Simulation summary

Cr₂Pd₄AgAu (space group I4/mmm, tetragonal) was studied in PBEsol, where its energy of mixing from CrPd2Au and CrPd2Ag in the P4/mmm structure equals -3.391 meV/atom, its Poisson's ratio (Hill average) equals 0.310, its longitudinal speed of sound in a polycrystal equals 4.826 km/s, its transverse speed of sound in a polycrystal equals 2.531 km/s and its elastic Debye temperature equals 343.2 K.